First-principles data

(010) Zn6AgPt5 surface [Cmmm, #65], film thickness 18.0 Å | DFT (PBEsol) | E_vac − EF: 4.9 eV
Sc8Te [P-62m], (10-10) surface, 7.2 Å film | DFT (PBEsol) | E_vac − EF: 3.4 eV
(11-20) Sc2TeSe surface [P-6m2, #187], film thickness 3.9 Å | r2SCAN+SOC | E_vac − EF: 3.7 eV
MgScGa [Pnma], (001) surface, 16.6 Å film | DFT-LDA | E_vac − EF: 4.1 eV
TiWN [I41md], (110) surface, 6.0 Å film | DFT (PBEsol) | E_vac − EF: 3.7 eV
Cu4Si [I4/m], (110) surface, 11.9 Å film | DFT (PBEsol) | E_vac − EF: 4.3 eV
(11-20) Cu4ScP2 surface [R-3m, #166], film thickness 5.9 Å | DFT (r2SCAN) | E_vac − EF: 4.6 eV
(100) In3Ag2 surface [C2/m, #12], film thickness 9.0 Å | TM | E_vac − EF: 4.2 eV
(010) Cs2Ge3Te5 surface [C2/m, #12], film thickness 8.7 Å | DFT-LDA | E_vac − EF: 4.4 eV
(101) ThAsS surface [P4/nmm, #129], film thickness 7.2 Å | DFT (PBEsol) | E_vac − EF: 4.2 eV
(010) MoNbTaP3 surface [Cm, #8], film thickness 4.9 Å | DFT (PBEsol) | E_vac − EF: 4.4 eV
(100) Au3Ti2 surface [P4/nmm, #129], film thickness 6.7 Å | DFT (PBEsol) | E_vac − EF: 4.2 eV
(11-20) AlNb4SiC2 surface [P-6m2, #187], film thickness 6.3 Å | DFT (PBEsol) | E_vac − EF: 3.8 eV
AlAgZr, slab cut parallel to the (100) plane, t ≈ 11 Å, outermost Ag atoms replaced with Cu | hybrid DFT (HSE06) | E_vac − EF: 3.7 eV
(100) Al2Fe8Si surface [C2/m, #12], film thickness 5.0 Å | DFT (r2SCAN) | E_vac − EF: 4.1 eV
AlOs, slab cut parallel to the (110) plane, t ≈ 11 Å, outermost Os atoms replaced with Ir | WC | E_vac − EF: 5.0 eV